Calculations on Ca4Bi2O [I4/mmm] with DFT-r2SCAN yield a harmonic mean of the directional hole effective masses of 0.230 m_e.

Calculations on trigonal Sn2GeSeTe2 [P3m1] with DFT-PBEsol (remark: doubtful: the gap is so narrow that the bands may be inverted) yield a harmonic mean of the directional hole effective masses of 0.255 m_e.

With DFT-PBE, we obtain for Na4SbVAs4 [I222] a harmonic mean of the directional hole effective masses of 1.547 m_e, a shear modulus (VRH average) of 9.23 GPa, a VRH-averaged elastic modulus E of 24.78 GPa, a Hill-averaged Poisson ratio of 0.342 and a speed of sound (longitudinal, polycrystalline) of 3.370 km/s.

With DFT-PBE, we obtain for tetragonal Sn2PbO4 [P42/mbc] (remark: doubtful) a harmonic mean of the directional hole effective masses of 0.898 m_e.

Calculations on BaSrZr2O6 [Amm2] with BLYP (remark: doubtful) yield a harmonic mean of the directional hole effective masses of 1.387 m_e.

With GLLB-SC, we obtain for Mg2GeSiN4 [Pc] a harmonic mean of the directional hole effective masses of 1.895 m_e.

Calculations on orthorhombic Sn2SiGeO8 [Immm] with rVV10 yield a harmonic mean of the directional hole effective masses of 1.462 m_e, a shear modulus (VRH average) of 102.9 GPa, a VRH-averaged elastic modulus E of 264.0 GPa, a maximum phonon frequency at Γ (simulation cell) of 770.4 1/cm and an energy of mixing ΔE_mix (reference states: SnSiO4 and SnGeO4, both in space group Cmmm) of 3.413 meV/atom.

Calculations on monoclinic Ca4IBr7 [Cm] with DFT-r2SCAN yield a harmonic mean of the directional hole effective masses of 1.685 m_e and an energy of mixing ΔE_mix (reference states: CaBr2 and CaI2, both in space group Pnnm) of 6.052 meV/atom.

Calculations on In2Ga2ScAlN6 [P1] with DFT (LDA) yield a harmonic mean of the directional hole effective masses of 2.075 m_e and an energy of mixing ΔE_mix (reference states: InGaAlN3 and InGaScN3, both in space group P21) of 12.63 meV/atom.

With r2SCAN+rVV10, we obtain for monoclinic BiSb3Se4Te2 [Pm] a harmonic mean of the directional hole effective masses of 0.119 m_e.

Calculations on SrZrO2 [R3m] with DFT-PBE (remark: doubtful) yield a harmonic mean of the directional hole effective masses of 1.349 m_e.

With DFT (LDA), we obtain for a sheet of hexagonal MoTe2 (2 monolayers) (remark: doubtful) a harmonic mean of the directional hole effective masses of 7.425 m_e.

Calculations on rhombohedral Ti2N2ClBr [R3m] with revPBE yield a harmonic mean of the directional hole effective masses of 0.984 m_e.

Calculations on monoclinic HfZrS4 [Pc] with DFT-PBEsol yield a harmonic mean of the directional hole effective masses of 0.356 m_e, a maximum phonon frequency at Γ (simulation cell) of 378.5 1/cm and an energy of mixing ΔE_mix (reference states: ZrS2 and HfS2, both in space group Pca21) of 0.096 meV/atom.

Calculations on a sheet of monoclinic SbPO4 [P21/m] (1 ML) with r2SCAN+rVV10 yield a harmonic mean of the directional hole effective masses of 1.345 m_e.

With DFT-PBE, we obtain for orthorhombic Sr3SnHfTiO9 [Amm2] a harmonic mean of the directional hole effective masses of 1.318 m_e.

Calculations on Al10As2Sb3P5 [Pm] with mBJ yield a harmonic mean of the directional hole effective masses of 0.356 m_e.

With DFT-r2SCAN, we obtain for Ge2BiSbS5 [Cm] a harmonic mean of the directional hole effective masses of 0.899 m_e.

Calculations on Si2COS [Cc] with LAK yield a harmonic mean of the directional hole effective masses of 1.984 m_e.

With PBE+D3(BJ), we obtain for a sheet of monoclinic SnPtS4 [P2/m] (3 monolayers) a harmonic mean of the directional hole effective masses of 0.901 m_e.

With WC, we obtain for Al4AsSb3 [P-43m] a harmonic mean of the directional hole effective masses of 0.175 m_e.

With DFT-r2SCAN, we obtain for rhombohedral InGaS3 [R3c] a harmonic mean of the directional hole effective masses of 0.655 m_e, a shear modulus (VRH average) of 22.26 GPa, a VRH-averaged elastic modulus E of 61.16 GPa, a maximum phonon frequency at Γ (simulation cell) of 355.3 1/cm, an energy of mixing ΔE_mix (reference states: In2S3 and Ga2S3, both in space group R-3c) of 18.38 meV/atom and a Hill-averaged Poisson ratio of 0.374.

With DFT (LDA), we obtain for a sheet of rhombohedral SbI3 (1 ML) a harmonic mean of the directional hole effective masses of 1.348 m_e.

With DFT (LDA), we obtain for CdI2-type HfS2 a harmonic mean of the directional hole effective masses of 0.591 m_e.

Calculations on VNbO5 [C2/m] with mBJ (remark: doubtful) yield a harmonic mean of the directional hole effective masses of 2.958 m_e.

Calculations on monoclinic In2Ga3As5 [Cm] with DFT-r2SCAN yield a harmonic mean of the directional hole effective masses of 0.074 m_e.

With DFT-r2SCAN, we obtain for monoclinic Sn4SeS3 [Pm] a harmonic mean of the directional hole effective masses of 0.518 m_e.

With r2SCAN+rVV10, we obtain for a sheet of rhombohedral BiSbSe2Te [R3m] (1 ML) a harmonic mean of the directional hole effective masses of 0.480 m_e.

Calculations on Hf2SiGeO8 [P-1] with DFT-r2SCAN yield a harmonic mean of the directional hole effective masses of 1.971 m_e.

With DFT-r2SCAN, we obtain for monoclinic ZrGe2SiO8 [Pm] a harmonic mean of the directional hole effective masses of 1.581 m_e.

With DFT-PBE, we obtain for monoclinic Al4AsP2Sb [Cm] (remark: doubtful) a harmonic mean of the directional hole effective masses of 0.270 m_e.

With DFT-PBE, we obtain for rhombohedral BiAlO3 [R3c] a harmonic mean of the directional hole effective masses of 1.965 m_e.